Calculated properties

Compound & Symmetry & System & Theory & Remark & Result \\
\hline
tetragonal CaAgGa₃ & I4̄m2, #119 & - & DFT-HSE06 & - & D(E) averaged from about 0.2 eV below to about 0.2 eV above EF 0.319 states/eV per atom \\
orthorhombic ordered Ge₁.₅Si₁.₅C & Pmm2, #25 & at 3 GPa & DFT-PBEsol & - & D(E) averaged from about 0.2 eV below to about 0.2 eV above EF 0.079 states/eV per atom \\
monoclinic MoAu & P2₁/m, #11 & - & BEEF-vdW & doubtful & D(E) averaged from about 0.2 eV below to about 0.2 eV above EF 0.588 states/eV per atom \\
CeNiAs & P63/mmc & - & PBEsol+SOC & - & D(E) averaged from about 0.2 eV below to about 0.2 eV above EF 2.300 states/eV per atom; largest on-site spin moment 0.553 μB; magnitude of the largest atomic orbital magnetic moment 0.353 μB \\
tetragonal Ba₂IrO₄ & I4/mmm, #139 & biaxially strained by +0.5% in the (110) plane & DFT-PBEsol & - & D(E) averaged from about 0.2 eV below to about 0.2 eV above EF 0.515 states/eV per atom; E_strain 0.506 meV/atom; average in-plane normal stress (+ tensile, − compressive) 1.050 GPa \\
tetragonal ScInBiO₂ & I4mm, #107 & biaxially strained by -2.4% in the (001) plane & DFT-HSE06 & - & D(E) averaged from about 0.2 eV below to about 0.2 eV above EF 0.157 states/eV per atom; E_strain 14.60 meV/atom; average in-plane normal stress (+ tensile, − compressive) -5.583 GPa \\
tetragonal Au₂AgSn & P4/mmm, #123 & - & DFT (LDA) & - & D(E) averaged from about 0.2 eV below to about 0.2 eV above EF 0.271 states/eV per atom; mean Fermi velocity ⟨vF⟩ 10.27 10⁵ m/s \\
Ca2LaY & P4mm & - & DFT (LDA) & - & D(E) averaged from about 0.2 eV below to about 0.2 eV above EF 1.264 states/eV per atom; mean Fermi velocity ⟨vF⟩ 1.966 10⁵ m/s \\
cubic AuNiSb & F4̄3m, #216 & - & MS1 & - & D(E) averaged from about 0.2 eV below to about 0.2 eV above EF 0.506 states/eV per atom; mean Fermi velocity ⟨vF⟩ 7.915 10⁵ m/s \\
orthorhombic Mo₂Rh₃Ag₃ & Amm2, #38 & - & DFT-PBEsol & - & D(E) averaged from about 0.2 eV below to about 0.2 eV above EF 0.898 states/eV per atom; shear modulus (VRH average) 71.92 GPa; E_VRH 192.4 GPa; VRH Poisson's ratio 0.338; longitudinal acoustic velocity (polycrystalline average) 5.070 km s⁻¹; polycrystalline transverse sound velocity 2.509 km s⁻¹ \\
hexagonal MnPd₅ & P6̄2m, #189 & +2.25% shear deformation between [11̄00] and [112̄0] & DFT-PBEsol & not the ground state & D(E) averaged from about 0.2 eV below to about 0.2 eV above EF 1.313 states/eV per atom; spin polarisation of the electronic states near the Fermi level 19.96 %; largest on-site spin moment 3.947 μB; E_strain 1.038 meV/atom; tangential stress 1.064 GPa \\
orthorhombic Ta₂CN & Cmc2₁, #36 & - & BLYP & - & D(E) averaged from about 0.2 eV below to about 0.2 eV above EF 0.552 states/eV per atom \\